rVV10 run on Nb4S3Se5 (P3m1, No. 156), ε_[1-100] = +2.4%, uniaxial (remark: without LO-TO splitting) finished: highest Γ-point phonon frequency = 340 1/cm